Calculated properties

[PET-OMat-S (machine-learned potential)] IrCoNiSi6 (11-20) surface (space group P3m1, no. 156), thickness t = 7.7 Å: surface energy = 1.33 J/m²
[DFT (PBEsol)] ordered Mg0.6Zn0.4O (0 1 0) surface (space group Immm, no. 71), thickness t = 4.2 Å: surface energy = 0.90 J/m²
[DFT-LDA] ordered Ta0.5Nb0.5Al3 (0 1 0) surface (space group C2/m, no. 12), thickness t = 9.6 Å (remark: doubtful: it includes the strain energy of another functional's geometry): surface energy = 2.33 J/m²
[MACE-MPA-0 (machine-learned potential)] tetragonal cesium superoxide (0 0 1) surface (space group I4/mmm, no. 139), thickness t = 14.3 Å: surface energy = 0.16 J/m²
[DFT (PBEsol)] ScNbO4 (space group I41/a), (001) surface, 8.0 Å film (remark: doubtful: it includes the strain energy of another functional's geometry): surface energy = 0.85 J/m²
[MACE-MPA-0 (machine-learned potential)] rock salt cesium chloride (0 0 1) surface, thickness t = 10.3 Å: surface energy = 0.13 J/m²
[DFT-LDA] TiCo2Mn (1 1 0) surface (space group Fm-3m, no. 225), thickness t = 8.0 Å: surface energy = 2.59 J/m²
[PBE+D3(BJ)] ordered AlP0.5As0.5 (11-20) surface (space group R3m, no. 160), thickness t = 9.9 Å (remark: doubtful: it includes the strain energy of another functional's geometry): surface energy = 1.05 J/m²
[DFT (PBE)] beta-germanium nitride (0001) surface, thickness t = 4.7 Å: surface energy = 2.00 J/m²
[DFT-LDA] MnFeCo (11-20) surface (space group P3m1, no. 156), thickness t = 3.6 Å (remark: doubtful): surface energy = 3.69 J/m²
[MACE-MPA-0 (machine-learned potential)] WMo2 (1 0 0) surface (space group Fmmm, no. 69), thickness t = 4.7 Å: surface energy = 3.52 J/m²
[AM05] α-tungsten diphosphide (1 0 0) surface, thickness t = 3.7 Å (remark: doubtful: it includes the strain energy of another functional's geometry): surface energy = 1.78 J/m²
[revPBE+D3(BJ)] CaBi2 (0 0 1) surface (space group Cmcm, no. 63), thickness t = 11.3 Å (remark: doubtful: it includes the strain energy of another functional's geometry): surface energy = 0.97 J/m²
[MACE-MPA-0 (machine-learned potential)] SnIrO4 (space group I41md), (110) surface, 6.9 Å film: surface energy = 1.23 J/m²
[DFT (PBE)] NbC (niobium carbide) (space group F-43m, no. 216), (1 1 0) surface plane, thickness t = 8.5 Å (remark: doubtful: it includes the strain energy of another functional's geometry): surface energy = 1.95 J/m² [lab value: NbC (Fm-3m): mean surface energy = 2.35 J/m²]
[DFT (PBEsol)] NbO (niobium monoxide) (space group Pm-3m, no. 221), (1 1 0) surface plane, thickness t = 7.9 Å: surface energy = 2.43 J/m²
[DFT (PBEsol)] AlTaCSi (11-20) surface (space group R3m, no. 160), thickness t = 4.5 Å: surface energy = 2.20 J/m²
[DFT (PBEsol)] CsSeO4 (space group I41/amd), (001) surface, 10.9 Å film: surface energy = 0.10 J/m²
[r2SCAN+rVV10] alpha-Sr2VO4 (0 0 1) surface, thickness t = 18.9 Å (remark: doubtful: it includes the strain energy of another functional's geometry): surface energy = 0.88 J/m²
[DFT (PBEsol)] Bi2Sb2S3Te3 (0 1 0) surface (space group Cm, no. 8), thickness t = 8.3 Å: surface energy = 0.31 J/m²
[rigid-ion Morse (force field)] SrZrO3 (space group Pnma), (001) surface, 5.8 Å film (remark: doubtful): surface energy = 1.75 J/m²
[MACE-MPA-0 (machine-learned potential)] LiTiO2 (1 0 0) surface (space group I41/amd, no. 141), thickness t = 8.1 Å: surface energy = 0.62 J/m²
[DFT (PBE)] ZnSiN2 (zinc silicon nitride) (space group P3m1, no. 156), (11-20) surface plane, thickness t = 7.7 Å: surface energy = 0.94 J/m²
[DFT (PBE)] NiAl2 (space group Immm), (001) surface, 16.0 Å film: surface energy = 1.57 J/m²